First-principles data

Crystal	Case	Functional	Remark	Result
c-[CCCH2CH2CCHCH2CH]* + O* → c-[CCCH2CH2CCCH2CH]* + OH* on Ir(100)	-	rev-vdW-DF2	this method missed its lab check	activation energy relative to the separately adsorbed reactants 1.23 eV
ALD surface step H2* + Cl* → HCl* + H* on Rh(211) with 5.6 nm⁻² of preadsorbed Cl	periodic surface cell of 1.07 square nanometres	optB88-vdW//rev-vdW-DF2	the same calculation in rev-vdW-DF2 missed its lab check on clean surfaces' barriers	activation energy relative to the separately adsorbed reactants 0.80 eV; reverse activation energy relative to the separately adsorbed products 0.80 eV
reaction Ru(CH2CHCHCH2)(PhEt)* + O* → Ru(CH2CHCHCH)(PhEt)* + OH* on Ru(0001) precovered with 5.0 O per nm²	1.59 nm² cell, PhEt: ethylbenzene	rev-vdW-DF2	this method missed its lab check on clean surfaces' barriers; a pose with a barely broken bond is lower; an adsorbed state may be short-lived	activation energy relative to the separately adsorbed reactants 1.47 eV
PtF* + H* → Pt* + HF* on Pt(111)	-	optB88-vdW//rev-vdW-DF2	the same calculation in rev-vdW-DF2 missed its lab check; the saddle is only one stage's, and another may be higher; DFT didn't follow the whole path	activation energy relative to the separately adsorbed reactants 0.44 eV
the reaction SiH4* + Cl* → SiH3* + HCl* on Ni/Si-terminated NiSi(111) precovered with 6.9 Cl per nm²	1.16 nm² cell	r²SCAN+rVV10//rev-vdW-DF2	the same calculation in rev-vdW-DF2 missed its lab check on clean surfaces' barriers; the layer rearranges into a higher form than its reference, and a lower one may exist; the surface itself rearranges; DFT didn't follow the whole path	activation energy relative to the separately adsorbed reactants 1.49 eV
surface step Si3H8* + Cl* → SiH3SiH2SiH2* + HCl* on Si-terminated tetragonal WSi2(112) with 8.0 Cl per nm² already adsorbed	periodic surface cell of 1.24 square nanometres	RPBE//rev-vdW-DF2	the surface itself rearranges; the layer rearranges into a lower form than its reference; the layer has a lower arrangement that the search missed; the barrier may be too high, as the path starts above the reactants' lowest state; the layer rearranges into a higher form than its reference, and a lower one may exist; may include a further rebuilding of the surface	activation energy relative to the separately adsorbed reactants 2.71 eV; reverse activation energy relative to the separately adsorbed products 1.81 eV
reaction Ti(N(CH3)2)2Cl2* + H* → Ti(N(CH3)2)2Cl* + HCl* on Si/Ti-terminated C54-TiSi2(131) (axes a < b < c)	-	optB88-vdW//rev-vdW-DF2	the same calculation in rev-vdW-DF2 missed its lab check; a reactant or product has no intact minimum	activation energy relative to the separately adsorbed reactants 1.58 eV
reaction Cu(Me-amd)* + H* → Cu* + HMe-amd* on Al-terminated θ-CuAl2(001) precovered with 16.4 H per nm²	1.46 nm² cell, HMe-amd: N,N'-dimethylacetamidine, Me-amd: N,N'-dimethylacetamidinate	r²SCAN+rVV10//rev-vdW-DF2	the same calculation in rev-vdW-DF2 missed its lab check on clean surfaces' barriers; the surface itself rearranges; the layer rearranges into a higher form than its reference, and a lower one may exist; an adsorbed state may be short-lived; it may split as it lands; the barrier may be too high, as the path starts above the reactants' lowest state; the search may have missed a lower arrangement of the layer; may include a further rebuilding of the surface; a lower path, on which other bonds change too, may exist; the barrier may be too low, as DFT didn't follow the whole path; DFT didn't follow the whole path	activation energy relative to the separately adsorbed reactants 2.35 eV
NH* + O* → OH* + N* on the aluminum-terminated (100) surface of NiAl	-	optB88-vdW//rev-vdW-DF2	the same calculation in rev-vdW-DF2 missed its lab check	activation energy relative to the separately adsorbed reactants 1.29 eV
elementary step H2O(ads) + I(ads) → HI(ads) + OH(ads) on D023-ZrAl3(110) (Al termination)	-	RPBE//rev-vdW-DF2	-	activation energy relative to the separately adsorbed reactants 0.90 eV
reaction SiH4* + F* → SiH3* + HF* on Si-terminated Mo5Si3(110)	-	r²SCAN+rVV10//rev-vdW-DF2	the same calculation in rev-vdW-DF2 missed its lab check; only an estimate, as no saddle converged	activation energy relative to the separately adsorbed reactants 1.51 eV
*Al(CH3)3Cl + *TiCl3 → *Al(CH3)2Cl + *Ti(CH3)Cl3 on Al-terminated Al3Ti(110)	-	r²SCAN+rVV10//rev-vdW-DF2	the same calculation in rev-vdW-DF2 missed its lab check; may include the slab's own magnetism; the path's real top is probably higher; only an estimate, as no saddle converged	activation energy relative to the separately adsorbed reactants 0.11 eV
reaction MoI4* + SiH3* → MoI3* + SiH3I* on Mo/Si-terminated tetragonal MoSi2(110)	-	RPBE//rev-vdW-DF2	-	activation energy relative to the separately adsorbed reactants 0.59 eV
the reaction Al(CH3)3I* + MoO2I* → Al(CH3)2I* + MoO2(CH3)I* on Mo(111)	-	optB88-vdW//rev-vdW-DF2	the same calculation in rev-vdW-DF2 missed its lab check; a pose with a barely broken bond is lower; the path may rise further; only an estimate, as no saddle converged	activation energy relative to the separately adsorbed reactants 1.05 eV
the reaction ZrBr* + H* → Zr* + HBr* on Si-terminated ZrSi2(021) (axes c < a < b)	-	optB88-vdW//rev-vdW-DF2	the same calculation in rev-vdW-DF2 missed its lab check; the path's real top is probably higher; probably too high; only an estimate, as no saddle converged; the top lies below the separated reactants or products	activation energy relative to the separately adsorbed reactants 2.58 eV
surface reaction SiH4* + Cl* ⟶ SiH3* + HCl* over Si-terminated NbSi2(10-12) with 9.1 nm⁻² of preadsorbed Cl	periodic surface cell of 1.53 square nanometres	rev-vdW-DF2	this method missed its lab check on clean surfaces' barriers; the surface itself rearranges; an adsorbed state may be short-lived; the layer rearranges into a higher form than its reference, and a lower one may exist; the layer has a lower arrangement that the search missed; the barrier may be too high, as the path starts above the reactants' lowest state; the search may have missed a lower arrangement of the layer; may include a further rebuilding of the surface	activation energy relative to the separately adsorbed reactants 2.78 eV
the reaction Mo((CH3)3CNH)((CH3)3CN)N* + H* → Mo((CH3)3CN)N* + (CH3)3CNH2* on Mo/N-terminated β-Mo2N(001)	-	RPBE//rev-vdW-DF2	the barrier may be far too high, as the path may not begin at the reactant's lowest pose; only an estimate, as no saddle converged	activation energy relative to the separately adsorbed reactants 1.71 eV
the reaction SiI* + H* → HI* + Si* on Si/Ti-terminated Ti5Si3(0001)	-	r²SCAN+rVV10//rev-vdW-DF2	the same calculation in rev-vdW-DF2 missed its lab check; run without spin, with rev-vdW-DF2's change with spin added; the program warned about an electronic state; a much lower path may exist; the path's real top is probably higher; only an estimate, as no saddle converged	activation energy relative to the separately adsorbed reactants 2.77 eV